Simulation summary

Q: What does DFT (PBE) give for monoclinic Ta$_2$NbCN$_2$ [Cm, #8] (Cm atomic arrangement with 44% mixed pairs)?
A: The density of states within about 0.4 eV of the Fermi level is 0.226 states/eV per atom and the energy relative to the Pm order is -5.709 meV/atom.

Q: What does optB88-vdW give for monoclinic CoAuAs$_2$S$_2$ [P2$_1$, #4]?
A: The density of states within about 0.4 eV of the Fermi level is 0.517 states/eV per atom.

Q: What does DFT (PBEsol) give for orthorhombic HfZr$_3$Si$_8$ [Amm2, #38]?
A: The density of states within about 0.4 eV of the Fermi level is 0.241 states/eV per atom.

Task: estimate the DFT-LDA result for monoclinic Nb$_2$WTiO$_8$ [Pm, #6] (+0.8% (001) biaxial strain).
Answer: density of states within about 0.4 eV of the Fermi level 0.478 states/eV per atom

Task: estimate the RPBE result for orthorhombic TiTaNbRu$_3$ [Pmm2, #25].
Answer: density of states within about 0.4 eV of the Fermi level 0.788 states/eV per atom

Task: estimate the LDA (VWN) result for Ru2PtAg [P3m1].
Answer: density of states within about 0.4 eV of the Fermi level 0.705 states/eV per atom

Q: What does DFT (PBE) give for Ti2NbWCo8 [Pmm2] (+2% biaxial strain in the (010) plane)?
A: The density of states within about 0.4 eV of the Fermi level is 1.506 states/eV per atom, the spin polarisation near the Fermi level is -10.82 % and the largest spin moment on one atom is 0.486 μB.

Q: What does GFN1-xTB (tight binding) give for orthorhombic NbTi$_3$O$_8$ [Immm, #71] (-1.5% biaxial strain in (001), no Poisson relaxation) (remark: doubtful: the average over energy may be far from the value at the Fermi level itself, and can even change the other way)?
A: The density of states within about 0.4 eV of the Fermi level is 0.389 states/eV per atom.

Task: estimate the DFT (PBEsol) result for orthorhombic Pt$_2$Ge [Pnma, #62] (with the lattice vectors of Co$_2$Ge).
Answer: density of states within about 0.4 eV of the Fermi level 0.321 states/eV per atom

Q: What does DFT (PBEsol) give for Ba2CuWO6 [P4/mmm] (P4/mmm order with 67% unlike pairs) (remark: doubtful)?
A: The density of states within about 0.4 eV of the Fermi level is 0.241 states/eV per atom and the energy relative to the Fm-3m order is 44.86 meV/atom.

Task: estimate the DFT (PBEsol) result for rhombohedral LiMg$_2$Mn$_3$O$_8$ [R3m, #160] (-3.6% biaxial strain in (0001), no Poisson relaxation).
Answer: density of states within about 0.4 eV of the Fermi level 0.180 states/eV per atom, largest spin moment on one atom 2.448 μB, energy relative to the unstrained cell 34.14 meV/atom and mean in-plane stress, positive in tension -16.12 GPa

Task: estimate the r2SCAN meta-GGA result for orthorhombic MnVO$_4$ [Pmn2$_1$, #31].
Answer: density of states within about 0.4 eV of the Fermi level 0.228 states/eV per atom, spin polarisation near the Fermi level 99.86 % and largest spin moment on one atom 2.930 μB